Computed values

Calculations on a Pd2Ga/AlN(000-1) stack with DFT-r2SCAN yield an interfacial energy γ of 2.16 J/m².
With dielectric-dependent PBE0, we obtain for amorphous B0.8Y0.2O1.5 on top of 4H-SiC (remark: a learned potential made the glass) a calculated Eg,ins of 8.434 eV.
With r2SCAN with HSE06 band edges, we obtain for a Hf2Au/BP(001) stack (remark: this method failed its lab check) an electron barrier height of 0.83 eV and a hole barrier height of 1.12 eV.
Calculations on a film of TiN(001) on MgO(001) (rock salt type) with r2SCAN+rVV10 (remark: this method failed a lab check: a work of adhesion's change between two substrates) yield an ideal work of separation of 0.55 J/m², a Wad (capped at 2γ_metal) of 0.55 J/m² and a contact angle θ of 134 degrees.